Calculated properties

Neutral interstitial Se in marcasite-type FeSe2 (24-atom cell) was studied in PBE, where its maximum local spin moment equals 0.794 μ_B.